First-principles data

crystal; space group; case; functional; remark; result
β-Si3N4; P63/m; C on Si's site, charge -2, C1 symmetry, local vibrational mode: the 2nd highest of 2 found about its light atoms, in a phonon gap; RPBE at r2SCAN's lattice; "its lab check passed, but had no case like this; the defect has a further local mode, which wasn't calculated; may lie within the host's longitudinal optical band"; harmonic wavenumber 759 cm-1
otherwise H-passivated (110) surface of Si; -; "band of the bend of SiH bonded to three Si (the lower in wavenumber of 2 such; 2 modes per cell) at the reacting site after the step Si2H6(g) → SiH3* + SiH3* (at two bonded surface atoms (bare Ge and bare Ge)), cell area 1.3 nm²"; rev-vdW-DF2; the product may have lower forms; harmonic wavenumber (intensity-weighted mean) 591 cm-1
low quartz (O2Si); -; zirconium substituting for silicon neighboring carbon substituting for silicon (ZrSi–CSi), charge 0, C1 symmetry, local vibrational mode: the 2nd highest of 5, mainly a stretch of O-C, in a phonon gap; HSE06 at r2SCAN's lattice; "its lab check passed, but had no case like this; the structure may be metastable in r2SCAN"; harmonic wavenumber 1052 cm-1
(-111) facet of monoclinic HfO2 hydroxylated to 2.3 terminal and 2.3 bridging OH sites per nm²; -; "band of the antisymmetric Hf-O stretch of O bonded to three Hf (mixed with the skeletal bend at Hf bonded to Br and six O; one mode per cell) at the reacting site after the step O-H* + HfBr4 → O-HfBr3* + HBr, cell area 1.3 nm²"; rev-vdW-DF2; "such values missed their lab check in r2SCAN+rVV10; the product may have lower forms"; harmonic wavenumber 646 cm-1